Calculated properties

Crystal	Space group	Functional	Remark	net spin moment [μB per atom]
ordered Hf0.75Zr0.25O2	P-1	r2SCAN	-	0.0
Zn3BeTe4 (zinc beryllium telluride)	I-42m	r2SCAN	-	0.0
GdNiGa3Ge (gadolinium nickel gallium germanide)	I4mm	r2SCAN	-	0.0
InSe3Si	R-3	rev-vdW-DF2	-	0.0
Ca2MnF6 (calcium manganese fluoride)	P42/mnm	r2SCAN+U	the magnetic order is undecided	0.6
Bi7RhBr8 (bismuth rhodium bromide)	P21/c	r2SCAN+rVV10	-	0.0
SSbSeTl	P-1	r2SCAN+rVV10	-	0.0
CGeTaV	P-3m1	r2SCAN	-	0.0
MgNi5As2 (magnesium nickel arsenide)	Immm	r2SCAN	-	0.0
O2SSc2	P63/mmc	r2SCAN+D4	-	0.0
Ca2FeIr5B2 (calcium iron iridium boride)	P4/mbm	r2SCAN	-	0.4
CaCl2	Pbca	r2SCAN	-	0.0
Gd3FeO6 (gadolinium iron oxide)	Cmc21	r2SCAN+U	the magnetic order is undecided	0.9
HfTi6Sn4 intermetallic	R-3m	r2SCAN	the magnetic order is undecided	0.0
Sr24Hf5ZrO36 (strontium hafnium zirconium oxide)	P-3	r2SCAN	-	0.0
Ca4HfN4	P-1	HSE06	-	0.0
BaMgTe2 (barium magnesium telluride)	Pnma	r2SCAN+rVV10	-	0.0
Ca7CdTi16O40 (calcium cadmium titanium oxide)	Fmm2	r2SCANh	-	0.0
Bi2CuFeO6	R3	r2SCAN+U	-	0.3
Ba24Sr11LuO36	Pmmm	r2SCAN0	-	0.0
BaSn2O3 (barium tin oxide)	C2/c	r2SCAN	-	0.0
Cu2HgSnTeS3	Cm	r2SCAN	-	0.0
CrVO4-type InO4V	-	r2SCAN	-	0.0
Li2PdGe (lithium palladium germanide)	F-43m	r2SCAN+rVV10	-	0.0
Ru15B24P	P3m1	r2SCAN	-	0.0
La6GaSi2 (lanthanum gallium silicide)	Immm	r2SCAN+rVV10	-	0.0
Ca2Rh2Sb (calcium rhodium antimonide)	C2/c	r2SCAN	-	0.0
VAlB (vanadium aluminum boride)	Cmcm	r2SCAN	the magnetic order is undecided	0.1
ν-BDyO3	P-1	r2SCAN	4f moments left out	0.0
Li2B2Se5	C2/c	r2SCAN+rVV10	-	0.0
K2Mn2C12O12·2H2O	P21/c	r2SCAN	-	0.0
AuScO2	P63/mmc	r2SCAN+U+rVV10	-	0.0